Calculated properties

formula	theory	calculated band gap [eV]
natisite-type Li2TiGeO5	r²SCAN+rVV10	4.12